First-principles data

With vdW-DF, we obtain for Au3Al (No. 139) a formation enthalpy of -0.2 eV/atom.
Calculations on Pd6CuAu (No. 10) (constrained to the Ni6CuAu lattice) with DFT (r2SCAN) yield an average nearest-neighbour interatomic distance of 2.490 Å and a ⟨d_NN⟩ (Pd site, 12-fold coordination) of 2.547 Å.